With WC, we obtain for a (100) slab of monoclinic Au5Pt (space group C2/m, No. 12) (21.2-Å-thick slab) (remark: doubtful: it includes the strain energy of another functional's geometry) a surface energy of 1.07 J/m^2. With r2SCAN, we obtain for a (001) slab of NaCl-type magnesium selenide (5.4-Å-thick slab) a surface energy of 0.34 J/m^2. Calculations on the (100) surface of HfO2 (space group Pca21) (10.4 Å film) with revTPSS (remark: doubtful: it includes the strain energy of another functional's geometry) yield a surface energy of 1.59 J/m^2. With PBE, we obtain for a (100) slab of monoclinic GaN6Sc5 (space group C2/m, No. 12) (6.8-Å-thick slab) a surface energy of 1.07 J/m^2. With PBEsol, we obtain for the (010) surface of WMn2B4 (space group Immm) (7.7 Å film) (remark: doubtful: it includes the strain energy of another functional's geometry) a surface energy of 3.63 J/m^2. Calculations on a (100) slab of D022-Ga3Ti (7.6-Å-thick slab) with PBE yield a surface energy of 1.42 J/m^2. Calculations on the (001) surface of rock-salt RbBr (space group Fm-3m) (6.8 Å film) with PBE yield a surface energy of 0.09 J/m^2. Calculations on a (110) slab of L10 CoNi (8.6-Å-thick slab) with MEAM (force field) yield a surface energy of 1.97 J/m^2. Calculations on the (11-20) surface of HfMoN2 (space group P-6m2) (5.4 Å film) with PBEsol yield a surface energy of 1.16 J/m^2. With PBEsol, we obtain for a (010) slab of orthorhombic CSi3Sn2 (space group Imm2, No. 44) (17.7-Å-thick slab) a surface energy of 1.13 J/m^2. Calculations on the (110) surface of AgY (space group Pm-3m) (15.2 Å film) with MACE-MPA-0 (machine-learned potential) yield a surface energy of 0.95 J/m^2. Calculations on the (11-20) surface of GaAlN2 (space group R3m) (9.4 Å film) with LDA (remark: doubtful: it includes the strain energy of another functional's geometry) yield a surface energy of 2.33 J/m^2.